Simulation summary

With r2SCAN meta-GGA, we obtain for orthorhombic dicobalt phosphide (remark: doubtful) an electronic density of states near the Fermi level (within about 0.4 eV) of 0.884 states/eV per atom.